First-principles data

| crystal | space group | system | functional | result |
|---|---|---|---|---|
| tetragonal Br4Cs2I2Ta | I4/mmm | - | r²SCAN-L | formation enthalpy -1.48 eV per atom |
| BaSrSnTe3 | C2 | - | SOGGA | effective mass of electrons 0.24 m_e |
| rhombohedral Ge4S2SnTe3 | R3m | (11-20) slab, 4.1 Å slab | SOGGA | electron affinity χ 3.86 eV |
| cubic InNiRuZr | F-43m | (110) slab, 6.7 Å slab | HSE | work function φ 4.22 eV |
| trigonal HgS4Zn3 | P3m1 | (11-20) slab, 5.8 Å slab | HISS | calculated minimum direct band gap 3.524 eV |
| monoclinic As2Mo3P6W | Cm | neutral As antisite on the Mo site (AsMo) (site 3 of 3), periodic cell with 36 atoms | HSE | average DOS within approximately ±0.4 eV of the Fermi level 0.130 states/eV per atom |
| trigonal Co5NiPd4 | P3m1 | Pt substituting for Co (PtCo) (site 3 of 5), dopant: Pt, 20% | PBEsol+SOC | average DOS within approximately ±0.4 eV of the Fermi level 1.135 states/eV per atom; total magnetization of the cell 9.583 Bohr magnetons; maximum site-projected spin moment 1.974 Bohr magnetons; maximum absolute local orbital moment 0.110 Bohr magnetons |
| WB | C2/c | Se substituting for B, 1 in 14 | GGA-PBEsol | energy of substitution 5.94 eV |